| formula | symmetry | theory | result |
|---|---|---|---|
| HfNaRb2OF5 | I4mm | r²SCAN + spin-orbit coupling | energy separation of the spin-split valence bands 0.00 meV; spin-orbit-induced spin splitting in the conduction band 0.00 meV |
| LaZrSn | I4/mmm | r2SCAN | log-log slope of magnetic moment versus volume 0.75; hydrostatic bulk modulus 65.7 GPa |
| Ga3AgCu4Y2 | P-4m2 | r2SCAN | mean Bader charge on yttrium atoms 1.76 e; mean Bader charge on copper atoms -0.53 e; mean Bader charge on silver atoms -0.52 e; mean Bader charge on gallium atoms -0.29 e |
| Pd5Mg4Na | P4/mmm | r2SCAN | calculated bandgap 0.00 eV |
| ScBeNaTe3 | Cmcm | r²SCAN+rVV10 | hole effective mass along [100] 0.15 m_0; hole effective mass along c 1.4 m_0; mh* along b 3.3 m_0 |
| K2Am2Ti3O10 | Fmm2 | r2SCAN | mean Bader charge on potassium atoms 0.84 e; mean Bader charge on americium atoms 2.12 e; mean Bader charge on titanium atoms 2.30 e; mean Bader charge on oxygen atoms -1.28 e |
| PaSr2P3 | C2/m | r²SCAN+rVV10 | effective mass mn* for electrons 2° away from [101] 0.48 m_0; effective electron mass in the b direction 0.67 m_0; effective mass mn* for electrons 2° away from [10−1] 1.6 m_0 |
| Ag2F3 | C2/c | r2SCAN | hole effective mass at 15° from the c axis 2.4 m_0; mh* along b 2.4 m_0; hole effective mass mh* at 15° from the (100) normal 11 m_0 |